Ca$_{2}$MnOsO$_{6}$ (I4/m) was studied in DFT-r2SCAN, where its net spin moment equals 0.21 μB/atom.
Within DFT-PBE, Sc$_{2}$S$_{3}$ (C2/m) is found to have a volume of 21.4 Å3/atom.
CoNi$_{3}$Si$_{8}$ (Pm$\bar{3}$m) (-0.8% biaxial strain in the (110) plane) was studied in DFT-PBEsol, where its volume equals 12.7 Å3/atom.
Measurements on unstrained CaTiO3 (orthorhombic perovskite, Pnma) find a smallest direct gap of 3.5 eV (Gamma-Gamma, approximate). CaTiO$_{3}$ (P4mm) (on the lattice of PbTiO3) was studied in DFT-r2SCAN, where its calculated direct band gap equals 3.347 eV.
gamma-TiCu was studied in DFT-PBE, where its density of states at the Fermi energy equals 0.605 states/eV per atom and its mean carrier speed at the Fermi energy equals 3.781 10⁵ m/s.
Within r²SCAN+rVV10, PbAl$_{2}$HfO$_{6}$ (P4/mmm) is found to have a volume of 10.1 Å3/atom.
PbZnSiSe4 (I-4) was studied in PET-MAD-S 1.6+D3(BJ) (machine-learned potential), where its elastic constant C$_{11}$ equals 49.60 GPa, its elastic constant C$_{12}$ equals 43.57 GPa, its elastic constant C$_{13}$ equals 21.70 GPa, its elastic constant C$_{33}$ equals 40.51 GPa and its elastic constant C$_{44}$ equals -31.10 GPa.
Within DFT-PBEsol, TiSiC$_{2}$ (P3m1) (-0.8% biaxial strain in the (0001) plane) is found to have a calculated direct band gap of 0.643 eV.
Within DFT (LDA), ZrSnTe$_{4}$ (P3m1) is found to have a near-Fermi-level density of states (DOS, window half-width ≈ 0.2 eV) of 0.442 states/eV per atom.
Within WC, CdInNH$_{2}$ (P$\bar{6}$m2) is found to have a near-Fermi-level density of states (DOS, window half-width ≈ 0.2 eV) of 0.321 states/eV per atom.
GeInScSe4 (I-4m2) (-3% axial strain in the [001] direction) was studied in AM05, where its near-Fermi-level density of states (DOS, window half-width ≈ 0.2 eV) equals 0.192 states/eV per atom.
Ni$_{2}$CuSn (P3m1) was studied in revPBE, where its calculated bandgap equals 0.00 eV.